Within r²SCAN, wurtzite AlN doped with 16.7% B on the cation sites ((0001) film, biaxial strain ε = +3%, one Al$_{40}$B$_8$N$_{48}$ quasirandom cell, no domain walls) (remark: not checked against measurements) is found to have an elastic constant C11 of 347 GPa, an elastic constant C12 of 93 GPa, an elastic constant C13 of 108 GPa, an elastic constant C33 of 326 GPa and an elastic constant C44 of 137 GPa.
Within r2SCAN+rVV10, pseudomorphic Re on Ta(110) (3 monolayers) is found to have a work function of 4.75 eV, a shortest distance from the first layer to substrate Ta of 2.71 Å, a Bader charge per atom of the first layer of -0.46 e, a magnitude of the top layer's Hirshfeld spin moment per atom of 0.00 μB and a top layer's d-band centre relative to the Fermi level of -0.65 eV.
The etch step F(g) → F (on the site's own Ge), with none of the surface's bonds parted (the first reaction of F• near the Ge-Ge back bond of (*Ge)2GeF2; once the site has reacted with 1 F2) on Si$_{0.5}$Ge$_{0.5}$(100)-(2×1) with one F per dimer atom (A = 1.22 nm² per surface cell) was studied in r2SCAN+rVV10 (remark: not checked against measurements; its electronic state is in doubt; one random arrangement of the alloy), where its reaction energy (from the separated reactants to the product) equals -3.10 eV.
An O atom (bonded to 3 In and 1 Zn; 3.53 Å from the defect) at an O vacancy (charge +2; the missing O was bonded to 3 In and 1 Zn; nearest metals Zn at 2.1 Å, In at 2.5 Å, In at 2.8 Å, In at 2.9 Å and Zn at 3.2 Å) in a-InGaZnO (In:Ga:Zn = 5:1:3) was studied in r²SCAN (remark: not checked against measurements; a learned potential made the glass; includes a lasting rearrangement of the glass; without the cell's charged background, about 0.2 eV higher per unit of positive charge; with the core hole its sign may differ), where its initial-state O 1s binding-energy shift (relative to its element's mean in the defect-free film) equals 0.25 eV and its initial-state O 1s binding-energy shift (relative to the same atom without the defect) equals -0.17 eV.
Within harmonic transition-state theory on RPBE//rev-vdW-DF2, the reaction Ru(PF3)5* → Ru(PF3)4* + PF3* on Ru(0001) precovered with 3.8 N per nm² (1.59 nm² cell) (remark: the barrier may be too high, as the path starts above the reactants' lowest state; further bonds break past the saddle; the reactant is unbound in this method, so this means little) is found to have a log10 of the forward rate constant in s⁻¹ (200 °C) of -15.6, a log10 of the forward rate constant in s⁻¹ (300 °C) of -10.6 and a log10 of the forward rate constant in s⁻¹ (400 °C) of -7.2.
Within r2SCAN+rVV10, graphene-adsorbed AlCl₃ (free-standing sheet, no substrate) (molecular adsorption, coverage 0.77 nm⁻²) is found to have a net Bader charge on the adsorbate of -0.03 e and a work function change on adsorption of 0.56 eV.
Within PBEsol ΔSCF on r2SCAN+rVV10 geometries, a surface Mo atom (bonded to 10 Mo, and to Al of the adsorbate; 0.1 Å below the adsorbate-free surface's top heavy atom; one of 2 alike) beside reacted AlMe2(OiPr) (split into C4H10AlO (on Mo) and CH3 (on Mo)) on clean (110) surface of molybdenum (surface concentration Γ = 0.89 nm⁻²) (remark: its lab check passed, but had no case like this; other products may be lower) is found to have a core-level Mo 3d5/2 binding energy (from the Fermi level, calibrated to one measured line) of 227.43 eV and a core-level Mo 3d5/2 binding-energy shift (relative to the substrate's own line) of -0.47 eV.
gaseous NiPr2 (name: diisopropylaminyl radical) was studied in CCSD(T)//ωB97X-D3(BJ) (remark: not checked against measurements), where its adiabatic ionization energy (the cation is rearranged) equals 5.12 eV, its vertical electron affinity equals 0.55 eV and its anion vertical detachment energy equals 0.95 eV.
Within PBE0-D3(BJ), the gas-phase reaction TeHEt → TeH2 + C2H4 is found to have a magnitude of the transition state's imaginary frequency of 126 cm-1, a C-H distance in the transition state (breaking bond) of 1.124 Å, a Te-C distance in the transition state (breaking bond) of 3.832 Å and a Te-H distance in the transition state (forming bond) of 2.505 Å.
Within r2SCAN-D4/SMD//B3LYP-D4, Cl⁻-induced W–O bond scission in the WO$_3$ model cluster WO$_2$(OH)-OWO$_2$OH in water (microsolvated by 3 additional H2O, etchant at 1 M, associative route (new group binds the metal first), not the lowest identified) (remark: this method missed its lab check; the metal has fewer neighbors than in many solids, so may react far more easily than its film; the metal may hold too few waters; ωB97M-V's barriers on metals are below measured ones; forms with a further bridge, which can be much lower, were left out) is found to have a Gibbs energy barrier at 25 °C (largest rise from the reactants or any minimum reached first) of 50.1 kJ/mol.
a regular Si-N bond near the interface of Si3N4 on the polar faces of GaN (1.1 Å into the amorphous Si3N4 from interface 2, the N face, (000-1), of GaN against Si3N4, total charge 0, reaction: Si-N + H2 → Si-H + H-N) was studied in r2SCAN+rVV10 + transition-state theory with a kT/h prefactor (remark: one path at one site in one model; the bonds that change differ from those named; not checked against measurements), where its log10 of the zero-point-corrected forward rate per second (at 125 °C) equals -18.4, its log10 of the zero-point-corrected forward rate per second (at 400 °C) equals -5.4, its log10 of the zero-point-corrected reverse rate per second (at 125 °C) equals -14.0 and its log10 of the zero-point-corrected reverse rate per second (at 400 °C) equals -2.8.
Within HSE06, a vacancy of Hf next to a vacancy of O in HfSiO4 [I41/amd] (charge -3, spin 1/2, about Cs symmetry, nucleus: Hf with 7 O at 1.97 to 2.28 Å, 3.11 Å from the atom with the most spin) (remark: the isotropic part lacks core polarization) is found to have an isotropic ¹⁷⁷Hf hyperfine coupling a of 3.72 MHz and an axial ¹⁷⁷Hf hyperfine coupling b (A∥ = a + 2b) of 2.41 MHz.
A Zn atom (bonded to 4 O; 3.93 Å from the defect) at an O vacancy holding two H (charge +2; as one H on metal and a hydroxyl; the missing O was bonded to 2 Ga and 1 Zn; nearest metals Ga at 1.7 Å, Ga at 1.9 Å, In at 4.0 Å, Ga at 4.0 Å and Zn at 4.2 Å) in amorphous InGaZnO$_4$ with a low mass density of 5.24 g cm⁻³ was studied in LAK on r2SCAN geometries (remark: such values missed their lab check; a learned potential made the glass), where its quadrupole coupling C_Q of ⁶⁷Zn equals 27.5 MHz.
cluster of 5 Mo atoms on Ti(0001) (minimum-energy piled-up or vertical arrangement) was studied in PBEsol (remark: the program warned about an electronic state; the slab's magnetism may be an artefact), where its shortest Mo-Mo distance within the cluster equals 2.41 Å, its shortest distance to a surface Ti atom equals 2.36 Å, its net Hirshfeld spin moment on the cluster equals 0.0 μB and its adhesion energy against the free cluster frozen in this shape (positive if bound) equals 17.72 eV.
the H + Te system (two neutral atoms in free space) (lowest-lying state found, measured from the free-atom dissociation limit) was studied in scalar-relativistic CCSD(T) (remark: not checked against measurements), where its interaction energy (0.05 Å apart) equals 9689.3 eV, its interaction energy (0.07 Å apart) equals 6046.8 eV, its interaction energy (0.1 Å apart) equals 3509.1 eV, its interaction energy (0.125 Å apart) equals 2426.9 eV, its interaction energy (0.15 Å apart) equals 1772.2 eV and its interaction energy (0.2 Å apart) equals 1058.7 eV.
An O atom (bonded to 2 In and 2 Zn at 2.03 to 2.34 Å) in In-Zn-O in the amorphous phase (In:Zn at. ratio 1:1) (undefected host, quenched structure no. 2) was studied in HSE06 on r2SCAN geometries (remark: such values missed their lab check; a learned potential made the glass), where its quadrupole coupling C_Q of ¹⁷O equals 4.39 MHz.
Pb single atom + 2 V_S2 (adjacent columns) in free-standing 1H-WS$_2$ monolayer was studied in rev-vdW-DF2 on r2SCAN+rVV10 geometries (remark: the same calculation in r2SCAN+rVV10 missed its lab check), where its binding energy (at its deepest site, against the free atom, positive if bound) equals 3.24 eV, its energy relative to the free atom (at the transition state for passing through) equals 1.26 eV, its energy relative to an adatom on the pristine sheet (at its deepest site) equals -2.25 eV and its energy relative to an adatom on the pristine sheet (at the transition state for passing through) equals 2.25 eV.
the gas-phase dissociative electron attachment e⁻ + Si(OH)(OEt) → Si(OH) + OEt⁻ was studied in ωB97M-V//ωB97X-D3(BJ) (remark: not checked against measurements), where its thermochemical threshold energy at 0 K equals 3.26 eV.
Within PBEsol, the band of the bend of OH bonded to Si (the higher in wavenumber of 2 such; one mode per cell) at the reacting site before the step O-SiHCl2* + H2O → O-SiHCl(OH)* + HCl (earlier: SiHCl3 binds at O-H and loses Cl as HCl) on a-SiO$_2$ with 4.1 surface OH sites per nm² (A$_{cell}$ = 1.5 nm²) (remark: not checked against measurements; one small patch, and a learned potential made the glass; rough, from few k-points) is found to have an infrared intensity (per cell, summed over both in-plane directions) of 160 km/mol.
CHNH(ads) → HCN(ads) + H(ads) on C54-TiSi$_2$(131) (Si/Ti termination, a < b < c) was studied in optB88-vdW//rev-vdW-DF2 (remark: the same calculation in rev-vdW-DF2 missed its lab check), where its activation barrier from the adsorbed reactant equals 1.08 eV.
Within r²SCAN, interstitial Nb in CoSi2 [Fm-3m] (remark: not checked against measurements) is found to have a formation energy relative to that of Nb's most stable site (extreme Co-rich limit, where a native defect costs no energy) of 0.00 eV, a formation energy relative to that of Nb's most stable site (extreme Si-rich limit, where a native defect costs no energy) of 0.00 eV and a formation energy relative to that of Nb's most stable site (chemical potentials midway between their two extremes) of 0.00 eV.
a single hydrogen atom on a pristine suspended graphene membrane was studied in r2SCAN+rVV10 (remark: not checked against measurements; roughly relaxed, and needn't be a minimum or a saddle), where its energy relative to the free atom (held at the neck of the widest channel) equals 3.57 eV.
the gas-phase dissociation TeH(SMe) → TeH + SMe was studied in B2GP-PLYP-D3(BJ)//ωB97X-D3(BJ) (remark: not checked against measurements), where its bond dissociation energy at 0 K equals 2.02 eV.
Within HSE06, Tc on Ga's site in wurtzite GaN [P63mc] (net spin 2 μB at charge +2 and 1 μB at charge +1) is found to have a transition level above valence band (+2/+1) of 1.51 eV and a transition level below conduction band (+2/+1) of 1.71 eV.
Ta at the Cu/TiN coincidence phase boundary with (111) planes facing each other and N-terminated TiN (interfacial solute density of one atom per 0.66 nm², 4:3 surface cells in coincidence at 30°, TiN side strained by -2.4% and -2.4%) was studied in PBEsol (remark: the same calculation in r2SCAN missed its lab check; an idealized interface, with no sites tried inside the TiN; the two sides sheared, so it depends on the coverage), where its Rice-Wang change in the work of separation per solute atom (negative if embrittling) (solute on the Cu fracture surface) equals 2.67 eV.
gaseous InCl(NEtMe) (name: chloro(ethylmethylamido)indium) was studied in CCSD(T)//ωB97X-D3(BJ) (remark: not checked against measurements), where its vertical ionization energy equals 8.51 eV, its vertical electron affinity equals 1.49 eV, its adiabatic electron affinity equals 2.60 eV and its anion vertical detachment energy equals 3.15 eV.
One H2O molecule in amorphous-phase TiO$_2$ (min.-energy site, 1 cell, d(center–nearest atom) = 2.18 Å in pristine glass, min. contact d(H···O) = 1.60 Å) was studied in PBE0-D3(BJ) on r2SCAN+rVV10 geometries (remark: not checked against measurements; a learned potential made the glass; for the intact gas, which may also react with the glass), where its solution energy (from the free gas, negative if bound) equals -0.52 eV.
Within HISS, a near-interface O vacancy with incorporated H in the HfO$_2$/Si(001) stack (0.3 Å into the amorphous HfO2 from interface 1, the upper (001) face of Si against HfO2) (remark: one site in one model; a metastable level in HSE06; the same calculation in HSE06 missed its lab check) is found to have a transition level above valence band of Si (0/-1) of 0.90 eV.
Within r2SCAN+rVV10, acetone adsorbed on bare θ-TaN(0001), ending in Ta (not dissociated, surface concentration 1.12E14 cm-2) (remark: the surface is metastable, as it has a lower form) is found to have a net Bader charge on the adsorbate of -1.12 e and a work function change on adsorption of -0.86 eV.
An O atom (bonded to 1 In, 1 Ga and 1 Zn at 1.83 to 2.18 Å) in a-InGaZnO (In:Ga:Zn = 1:1:4) (undefected host, quenched structure no. 2) was studied in HSE06 on r2SCAN geometries (remark: such values missed their lab check; a learned potential made the glass), where its quadrupole coupling C_Q of ¹⁷O equals 5.42 MHz.
the gas-phase dissociation GeCl2(OMe) → GeCl(OMe) + Cl was studied in ωB97M-V//ωB97X-D3(BJ) (remark: not checked against measurements), where its bond dissociation energy at 0 K equals 1.78 eV.
Within PBEsol + transition-state theory with r2SCAN vibrations, intermetallic ZrAl [Cmcm] (ideal stoichiometry) (remark: the same calculation in r2SCAN missed its lab check on diffusion in compounds; a lower path may exist) is found to have a Arrhenius activation energy at 300 °C of the net-transport (not tracer) diffusivity of whole formula units (along c) of 3.81 eV, a log10 of the net-transport (not tracer) diffusivity of whole formula units in cm²/s at 100 °C (along c) of -52.5, a log10 of the net-transport (not tracer) diffusivity of whole formula units in cm²/s at 300 °C (along c) of -34.5 and a log10 of the net-transport (not tracer) diffusivity of whole formula units in cm²/s at 400 °C (along c) of -29.6.